Computed values

DFT-PBEsol gives intermetallic GaCdBi2 (space group Fm-3m) a theoretical bandgap of 0.00 eV. HSE06+D3(BJ) predicts that WSeTe (space group P-3m1) (remark: doubtful: it includes the strain energy of another functional's geometry) has an E_form of -0.33 eV atom⁻¹.